DFT results

PdNiSb in F-43m, (110) surface, 4.1 Å film by r²SCAN -> DOS near E_F (about ±0.2 eV) 0.666 states/eV per atom
Ta-Rh compound TaRh₂ in I4₁/amd, (001) facet, 17.9 Å slab by LDA -> DOS near E_F (about ±0.2 eV) 0.579 states/eV per atom
SrIrGe3 in I4mm, (100) surface, 8.9 Å film by HSE06 -> DOS near E_F (about ±0.2 eV) 0.375 states/eV per atom
Ta-W-Mo compound Ta₃W₂Mo, (100) thin film, slab thickness of about 8 Å, indexed in the ordered cell, W atoms nearest the surface replaced with Co by r²SCAN -> DOS near E_F (about ±0.2 eV) 0.765 states/eV per atom, spin polarization around the Fermi energy -7.57 %, largest on-site spin moment 1.645 μ_B